PBEsol predicts that CaMgB8 (No. 31) has a mixing energy relative to MgB4 and CaB4 in the Pnma structure of 16.28 meV/atom.